{"formula": "ordered K₂NaAs₀.₅Sb₀.₅", "sg": "P6̄m2", "xc": "PBEsol", "remark": "without LO-TO splitting", "highest zone-center phonon [cm⁻¹]": 170}
{"formula": "AlB2-type MgB2", "sg": "P6/mmm", "case": "+4.5% shear strain between [1-100] and [11-20]", "xc": "WC", "remark": "without LO-TO splitting", "highest zone-center phonon [cm⁻¹]": 679}
{"formula": "NbRh3Ga2", "sg": "P4/mmm", "case": "on the lattice of VRh3Ga2", "xc": "HSEsol", "remark": "without LO-TO splitting", "highest zone-center phonon [cm⁻¹]": 279}
{"formula": "InAl4AsSb4", "sg": "R3m", "xc": "PET-OMat-S (machine-learned potential)", "remark": "without LO-TO splitting", "highest zone-center phonon [cm⁻¹]": 340}